Computed values

Calculations on TaMoCo6 [P4/mmm] with LDA (remark: doubtful) yield a net magnetization of 0.00 μ_B/atom.